Computed values

formula & space group & method & result \\
\hline
ordered Ga$_{0.75}$Al$_{1.25}$O$_3$ & No. 12 & r2SCAN & density 4.64 g/cm³; energy above competing phases 19 meV/atom; cohesive energy 5.86 eV/atom \\
Re5Pd2 & R-3m & r2SCAN & density 18.43 g/cm³; cohesive energy 6.56 eV/atom; states at Fermi level 0.861 per eV per atom \\